DFT results

[one-shot HSE06 on r²SCAN+rVV10 orbitals and geometries] slab model of the monoclinic HfO2 (100) surface (P21/c, free-standing, 6 cation layers), with 4 H2O taken up on each face per 27 Å² cell (remark: not checked against measurements; some molecules are loosely bound and turn easily; sensitive to the arrangement of H; the k-mesh can miss a band edge): ionisation energy I (mean of top and bottom faces) = 8.47 eV, E_ea averaged over the two sides = 2.54 eV, calculated band-gap energy (counting any surface states) = 5.93 eV
[one-shot HSE06 on r²SCAN+rVV10 orbitals and geometries] a free-standing (111) film of 5 cation layers cut from monoclinic (P21/c) Hf0.5Zr0.5O2, Hf and Zr in alternate planes, with 3 HCl taken up on each face per 49 Å² cell (remark: not checked against measurements; sensitive to the arrangement of H; the k-mesh can miss a band edge): depth of the valence band maximum below the higher of the two surface vacuum levels = 8.69 eV, IP (surface with the lower vacuum level) = 7.84 eV, electron affinity (E_vac − E_C), higher-E_vac face = 4.19 eV, χ (surface with lower E_vac) = 3.34 eV, calculated band-gap energy (counting any surface states) = 4.50 eV